DFT results

Crystal & Space group & Case & Functional & Remark & Energy of substitution [eV] \\
\hline
In$_{3}$Se$_{4}$ & P$\bar{4}$3m & P dopant on a Se site (P$_{\mathrm{Se}}$), 1-in-16 replacement & r2SCAN+SOC & doubtful: it includes the strain energy of another functional's geometry & 0.16 \\